With scalar-relativistic MP2, we obtain for an isolated pair of neutral Ar and Ni atoms (lowest electronic state found, relative to the separate atoms) (remark: not checked against measurements) an interaction energy at a separation of 0.5 Å of 968.8 eV, an interaction energy at a separation of 0.6 Å of 528.0 eV, an interaction energy at a separation of 0.7 Å of 287.3 eV, an interaction energy at a separation of 0.8 Å of 164.3 eV, an interaction energy at a separation of 0.9 Å of 98.82 eV and an interaction energy at a separation of 1 Å of 61.56 eV.

With scalar-relativistic MP2, we obtain for the Re + Au system (two neutral atoms in free space) (pair energy minus the sum of the isolated-atom energies, lowest state found) (remark: not checked against measurements) an interaction energy at a separation of 0.45 Å of 7781.0 eV, an interaction energy at a separation of 0.5 Å of 5439.1 eV and an interaction energy at a separation of 1 Å of 320.8 eV.

With scalar-relativistic ωB97M-V, we obtain for an isolated pair of neutral Na and Ge atoms (lowest electronic state found, relative to the separate atoms) (remark: not checked against measurements) an interaction energy at a separation of 1 Å of 56.75 eV, an interaction energy at a separation of 1.1 Å of 36.61 eV, an interaction energy at a separation of 1.2 Å of 24.48 eV, an interaction energy at a separation of 1.3 Å of 16.87 eV, an interaction energy at a separation of 1.4 Å of 11.89 eV and an interaction energy at a separation of 1.5 Å of 8.472 eV.

Calculations on the Ti + Tl system (two neutral atoms in free space) (pair energy minus the sum of the isolated-atom energies, lowest state found) with scalar-relativistic LDA (remark: not checked against measurements; lacks spin-orbit coupling, which matters here) yield an interaction energy at a separation of 1.6 Å of 14.87 eV, an interaction energy at a separation of 1.8 Å of 5.715 eV, an interaction energy at a separation of 2 Å of 1.327 eV, an interaction energy at a separation of 2.2 Å of -0.847 eV and an interaction energy at a separation of 2.4 Å of -1.756 eV.